Calculated properties

According to r2SCAN+rVV10, P63/mmc Mg(0001) on Fm-3m KI(100) (remark: this method failed a lab check: work of separation) has a separation work of 0.215 J/m².

At the r2SCAN+rVV10 level, SrO(100) (Fm-3m) with a TbHg(100) (Pm-3m) overlayer, fit 2 (remark: this method failed a lab check: work of separation) shows a separation work of 1.01 J/m².

At the r2SCAN+rVV10 level, Bi<sub>2</sub>Te<sub>2</sub>S(0001) (R-3m) with a WS<sub>2</sub>(0001) (P6<sub>3</sub>/mmc) overlayer shows a separation work of 0.264 J/m², a minimum atom–atom distance between film and substrate of 3.54 Å and a dipole potential step across the interface of 0.0703 eV.

According to r2SCAN+rVV10, HfO<sub>2</sub>(001) (P4<sub>2</sub>/nmc) with a Ti(0001) (P6<sub>3</sub>/mmc) overlayer (remark: this method failed a lab check: work of separation) has a separation work of 3.23 J/m².

At the r2SCAN+rVV10 level, CaS(100) (Fm-3m) with a GeTe(100) (Fm-3m) overlayer shows a separation work of 0.662 J/m², a minimum atom–atom distance between film and substrate of 2.96 Å and a dipole potential step across the interface of 1.06 eV.

At the r2SCAN+rVV10 level, MoO<sub>2</sub>(101) (P4<sub>2</sub>/mnm) with a Pd(111) (Fm-3m) overlayer shows a separation work of 2.55 J/m² and a minimum atom–atom distance between film and substrate of 2.11 Å.

According to r2SCAN+rVV10, BeS(100) (F-43m) with an Ag(111) (Fm-3m) overlayer, fit 2 (remark: this method failed a lab check: work of separation) has a separation work of 0.890 J/m².

According to r2SCAN+rVV10, Y<sub>2</sub>Ti<sub>2</sub>O<sub>7</sub>(100) (Fd-3m) with a ScN(100) (Fm-3m) overlayer has a separation work of 0.743 J/m², a minimum atom–atom distance between film and substrate of 1.97 Å and a dipole potential step across the interface of -0.513 eV.

According to r2SCAN+rVV10, P-3m1 Ge2Sb2Te5(0001) on P-3m1 BaMg2Sb2(0001) has a separation work of 0.417 J/m², a minimum atom–atom distance between film and substrate of 3.04 Å and a dipole potential step across the interface of 6.36e-05 eV.

At the r2SCAN+rVV10 level, ZnS(110) (F-43m) with a TiTc(110) (Pm-3m) overlayer (remark: this method failed a lab check: work of separation) shows a separation work of 2.41 J/m².

According to r2SCAN+rVV10, Ga<sub>2</sub>AsP(100) (P-4m2) [zincblende (110)] with a LiBr(110) (Fm-3m) overlayer, fit 3 has a separation work of 0.740 J/m², a minimum atom–atom distance between film and substrate of 2.62 Å and a dipole potential step across the interface of -0.807 eV.

According to r2SCAN+rVV10, KHoS<sub>2</sub>(0001) (R-3m) with a Li<sub>2</sub>S(111) (Fm-3m) overlayer has a separation work of 0.430 J/m², a minimum atom–atom distance between film and substrate of 2.59 Å and a dipole potential step across the interface of 1.72 eV.

At the r2SCAN+rVV10 level, LaMg<sub>2</sub>(100) (Fd-3m) with a TaC(100) (Fm-3m) overlayer shows a separation work of 2.03 J/m², a minimum atom–atom distance between film and substrate of 2.21 Å and a contact potential of 0.111 eV.

At the r2SCAN+rVV10 level, PbSe(110) (Fm-3m) with a ZnS(110) (F-43m) overlayer shows a separation work of 0.365 J/m², a minimum atom–atom distance between film and substrate of 2.51 Å and a dipole potential step across the interface of 0.924 eV.

At the r2SCAN+rVV10 level, Li(110) (Im-3m) with a PdCoO<sub>2</sub>(01-12) (R-3m) overlayer shows a separation work of 2.58 J/m², a minimum atom–atom distance between film and substrate of 1.91 Å and a contact potential of 1.86 eV.

According to r2SCAN+rVV10, Al<sub>2</sub>O<sub>3</sub>(01-12) (R-3c) with a Mo(110) (Im-3m) overlayer, fit 2 (remark: this method failed a lab check: work of separation) has a separation work of 2.00 J/m².